First-principles data

Crystal  Space group  Theory  Result
Li4Hg  I4/m, #87  r2SCAN  density 4.29 g cm⁻³; energy relative to competing phases -6 meV atom⁻¹; cohesive energy Ec 1.59 eV per atom; DOS at EF 0.37 per eV per atom
Sr4Al4Si4H3  P3m1, #156  r2SCAN  volume per atom 20 A^3/atom
CaPa2N4  Cmcm, #63  r2SCAN  volume per atom 16 A^3/atom
NH4GeBr3  R3, #146  r2SCAN+rVV10  net magnetization 0.0 μ_B/atom